HSE06 run on bixbyite In2O3, La_{In}, In position of site symmetry C2, defect charge +2 finished: on-site force constant of La (softest direction) = 14.3 eV/Å², on-site force constant of La (intermediate direction) = 18.2 eV/Å², on-site force constant of La (stiffest direction) = 23.7 eV/Å²